Simulation summary

polar orthorhombic (Pca21) Hf₀.₅Zr₀.₅O₂ with Sc on 12.5% of the cation sites and compensating vacancies on 3.12% of the O sites, (111) thin film under -2% biaxial strain, one quasirandom Hf₁₄Zr₁₄Sc₄O₆₂ supercell
functional: LDA
remark: not checked against measurements; the polar phase is strongly distorted
ε_r^S (static, mean): 39.2
out-of-plane static dielectric constant at fixed strain: 36.0
average ion-clamped dielectric constant ε_∞: 5.25
clamped static relative permittivity along a (long axis): 21.8
ε_22(0), electronic plus ionic, at fixed strain: 30.5
static relative permittivity ε_r along the polar c-axis at constant strain: 65.3